First-principles data

Compound & Space group & Method & Shear modulus [GPa] & Young's modulus [GPa] \\
\hline
C$_3$Hf$_2$In$_3$O$_2$Sc$_7$Sr$_2$ & Pmm2, #25 & DFT-r2SCAN & 51 & 125 \\
AuMn$_2$Te$_6$ & Pbca, #61 & DFT-r2SCAN & 20 & 51 \\
Cd$_4$FeMn$_2$Ni$_4$ & P4/mmm, #123 & DFT-r2SCAN & 29 & 75 \\
HfRe & Pm-3m, #221 & DFT-PBEsol & 89 & 236 \\
CoSi$_2$Y & P6$_3$/mmc, #194 & DFT-r2SCAN & 90 & 221 \\
Au$_3$Sr$_2$ & R-3m, #166 & r2SCAN+rVV10 & 13 & 36 \\
Al$_2$AuCuO$_4$ & P-6m2, #187 & DFT-r2SCAN & 82 & 216 \\
Bi$_7$Li$_6$Te$_{14}$ & P2/m, #10 & r2SCAN+rVV10 & 18 & 45 \\